crystal, system, theory, remark, "E_B(Zr 3d5/2) (adsorbate-free surface E_vac = 0, calibrated to one experimental line) [eV]"
OH-terminated m-ZrO₂(-111) (4.5 bridging OH nm⁻²), "surface Zr atom (bonded to 6 O, and to N of the adsorbate; 1.7 Å below the adsorbate-free surface's top heavy atom) beside the adsorbed product of the step OH* + aniline → NHPh* + H2O, surface coverage 0.75 nm⁻²", HSE06 ΔSCF on r²SCAN+rVV10 geometries, "its lab check passed, but had no case like this; its calibration, in a metal, may not carry over; the product may have lower forms; less sure for a transition metal in a compound", 185.77